crystal, symmetry, theory, cell volume per atom [A^3/atom]
Co3Pt3Cu, Cm, EAM (force field), 12.6